Simulation summary

| formula | space group | case | theory | remark | result |
|---|---|---|---|---|---|
| gaseous AlCl(NH2) | - | name: amidochloroaluminium | ωB97M-V//ωB97X-D3(BJ) | - | change in the cation's energy on relaxing from the neutral's geometry -1.03 eV; change in the anion's energy on relaxing from the neutral's geometry -0.43 eV |
| TiN(001)/a-HfO2/TiN(001) stack with 5.2 extra O atoms per nm² | - | Ti atom (bonded to 5 N at 2.05 to 2.13 Å; 2.2 Å from the defect's centre; 2.0 Å into the electrode from the electrode's outer plane) at an N vacancy (4.3 Å into the electrode from the electrode's outer plane) in a stack | r²SCAN ΔSCF | atoms' shifts narrowly missed their lab check; one small model of the interface; the stack has a lower, rebuilt form; includes a wider rearrangement of the stack | core-level Ti 2p3/2 binding energy (from the Fermi level, calibrated to one measured line) 454.83 eV; core-level Ti 2p binding-energy shift (relative to the mean line inside the electrode without the defect) -0.22 eV |
| silicon (100)-(2×1) surface, dimer dangling bonds each saturated by one H | - | reaction Si-H* + MoCl5 → Si-Cl* + MoHCl4 (ligand's swap with surface hydrogen), 1.18 nm² cell | transition-state theory on HSE06-D3(BJ)//r²SCAN+rVV10 with a CCSD(T) cluster correction | not checked against measurements | log10 of the rate constant of crossing the barrier in s⁻¹ (from the adsorbed state, 300 °C) 5.3; log10 of the rate constant of crossing the barrier in s⁻¹ (from the adsorbed state, 400 °C) 6.3 |
| InF3(01-12) | - | reaction In* + 3 F* + 3 H2(g) → In vacancy + InH3(g) + 3 HF(g) at a top In atom (originally bonded to 6 F), 1.17 nm² cell | HSE06-D3(BJ)//r²SCAN+rVV10 | r2SCAN+rVV10 missed its lab check on which materials etch | overall reaction energy per atom removed 5.66 eV |
| Cu self-diffusion along the Σ13 (431)[-111] symmetric tilt grain boundary in fcc Cu | - | - | r²SCAN | this method missed its lab check | formation energy of the Cu vacancy 0.17 eV; formation energy of the Cu self-interstitial 0.12 eV |
| low-density amorphous InGaZnO4 (4.75 g/cm³) | - | O atom (bonded to 1 Ga and 2 Zn; 2.73 Å from the defect) at interstitial H (charge -1; as H on metal; nearest metals Ga at 1.6 Å, In at 2.3 Å, Zn at 2.7 Å, Ga at 3.0 Å and Ga at 3.0 Å) | r²SCAN | such values missed their lab check; a learned potential made the glass; usually not the lowest form at this charge; includes a lasting rearrangement of the glass | quadrupole coupling C_Q of ¹⁷O 4.07 MHz; field-gradient asymmetry η 0.23 |
| 4H-SiC | P63mc | vacancy of C next to a vacancy of C, on the quasi-cubic site of C and the quasi-cubic site of C, net spin 1 μB at charge -1 and 0 μB at charge -2 | HSE06 + one-dimensional multiphonon theory | such values missed their lab check badly, and real capture can be far faster | direct multiphonon capture cross-section at 300 K (electron capture at charge -1) 1e-16 cm²; direct multiphonon capture cross-section at 150 K (electron capture at charge -1) 3.2e-17 cm²; direct multiphonon capture cross-section at 450 K (electron capture at charge -1) 1.5e-16 cm²; direct multiphonon capture coefficient at 300 K (electron capture at charge -1) 2e-09 cm³/s; activation energy of the capture cross-section near 300 K (electron capture at charge -1) 0.03 eV |
| the gas-phase dissociative ionization e⁻ + MgClI → MgCl⁺ + I + 2 e⁻ | - | - | PBE0-D3(BJ)//ωB97X-D3(BJ) | not checked against measurements | thermochemical threshold energy at 0 K 11.15 eV |
| wurtzite-type AlN with scandium on 16.7% of the cation sites, filling adjoining basal planes sequentially | - | stress-free, Al40Sc8N48 cell | HSE06 | the same calculation in r2SCAN+rVV10 missed its lab check | electromechanical coupling kt² 8.1 % |
| the gas-phase reaction Al(C2H5)2F → Al(C2H5)2 + F | - | - | ωB97M(2)//PBE0-D3(BJ) | not checked against measurements | reaction enthalpy at 298 K 665.7 kJ/mol |
| α-cristobalite SiO2(101) slab bearing 4.9 single silanols (≡Si-OH) per square nanometer of surface | - | band of the O-H stretch of OH bonded to Si (2 modes per cell) at the reacting site before the step O-H* + Mo(NtBu)2(NMe2)2 → O-Mo(NtBu)2(NMe2)* + HNMe2, 1.6 nm² cell | r²SCAN+rVV10 | - | mean length of the stretching bonds 0.964 Å; Cartesian force constant between the bond's two atoms (along the bond) 48.9 eV/Å² |
| clean (0001) surface of ruthenium | - | intact adsorbed MeOH, coverage 0.99 per nm² | r²SCAN on r²SCAN+rVV10 geometries | - | work function with the adsorbate 4.27 eV |